DFT results

Formula	Symmetry	Functional	Remark	Result
monoclinic Na₂S₃ScSeY	Pm, monoclinic	PBEsol	-	directional harmonic mean hole mass ⟨1/mh*⟩⁻¹ 0.480 m0; G_Hill 32.09 GPa; Young's modulus (Voigt–Reuss–Hill average) 79.14 GPa; maximum zone-centre vibrational frequency of the computational cell 295.3 cm-1; ΔE_mix vs. P2/m Na₂YScSe₄ and P2/m Na₂YScS₄ 1.850 meV/atom; ν (Hill average) 0.233
ScAlTa2O8	Imm2	PBEsol	-	directional harmonic mean hole mass ⟨1/mh*⟩⁻¹ 2.067 m0; G_Hill 105.9 GPa; Young's modulus (Voigt–Reuss–Hill average) 273.4 GPa; ν (Hill average) 0.290; aggregate compressional wave velocity VP 7.149 km/s
tetragonal As₃Cs₂K₂Mg₄Sb	I4mm, tetragonal	PBEsol	-	directional harmonic mean hole mass ⟨1/mh*⟩⁻¹ 0.559 m0; G_Hill 13.90 GPa; Young's modulus (Voigt–Reuss–Hill average) 34.33 GPa; maximum zone-centre vibrational frequency of the computational cell 305.2 cm-1; ΔE_mix vs. P4mm CsKMg₂Sb₂ and P4mm CsKMg₂As₂ 11.60 meV/atom; ν (Hill average) 0.235
orthorhombic AlAs₆Ga₂In₃	C222, orthorhombic	mBEEF	-	directional harmonic mean hole mass ⟨1/mh*⟩⁻¹ 0.096 m0
tetragonal Bi₂KLiMg₂	P4mm, tetragonal	LAK	doubtful	directional harmonic mean hole mass ⟨1/mh*⟩⁻¹ 0.321 m0
trigonal Ca₃SeTe₂	P-3m1, trigonal	PBEsol	-	directional harmonic mean hole mass ⟨1/mh*⟩⁻¹ 0.330 m0; G_Hill 28.12 GPa; Young's modulus (Voigt–Reuss–Hill average) 69.53 GPa; c11 78.85 GPa; c12 22.98 GPa
orthorhombic O₅Sr₃Zn₂	Immm, orthorhombic	HSE06	doubtful	directional harmonic mean hole mass ⟨1/mh*⟩⁻¹ 1.774 m0
trigonal BeS₄Zn₃	P3m1, trigonal	GLLB-SC	-	directional harmonic mean hole mass ⟨1/mh*⟩⁻¹ 0.549 m0
tetragonal AgK₅O₂Te	P4/mmm, tetragonal	r2SCAN	-	directional harmonic mean hole mass ⟨1/mh*⟩⁻¹ 1.996 m0; maximum zone-centre vibrational frequency of the computational cell 531.7 cm-1
orthorhombic HgPbSTe	Pmm2, orthorhombic	PBEsol	doubtful: it relaxed to a cell whose proportions differ from the given one's by over 8%	directional harmonic mean hole mass ⟨1/mh*⟩⁻¹ 0.759 m0
ScBi2SbSe2Te4	Pm	rVV10	-	directional harmonic mean hole mass ⟨1/mh*⟩⁻¹ 0.615 m0; G_Hill 18.46 GPa; Young's modulus (Voigt–Reuss–Hill average) 46.46 GPa; maximum zone-centre vibrational frequency of the computational cell 203.2 cm-1; ΔE_mix vs. Pm ScSb₃Se₂Te₄ and Pm ScBi₃Se₂Te₄ 1.272 meV/atom; ν (Hill average) 0.259
rhombohedral CsI₆KLaRb	R3, rhombohedral	r2SCAN	doubtful	directional harmonic mean hole mass ⟨1/mh*⟩⁻¹ 5.342 m0
trigonal Cs₂NaO₉Ta₃	P-3m1, trigonal	MN15-L	doubtful	directional harmonic mean hole mass ⟨1/mh*⟩⁻¹ 0.916 m0
monoclinic CdMgTe₄Zn₂	Pm, monoclinic	MS-PBEl	-	directional harmonic mean hole mass ⟨1/mh*⟩⁻¹ 0.251 m0
trigonal Cd₅HgSe₄Te₂	P3m1, trigonal	TASK	-	directional harmonic mean hole mass ⟨1/mh*⟩⁻¹ 0.297 m0
monoclinic BrClH₂K₄	P2/m, monoclinic	r2SCAN+D4	doubtful	directional harmonic mean hole mass ⟨1/mh*⟩⁻¹ 3.630 m0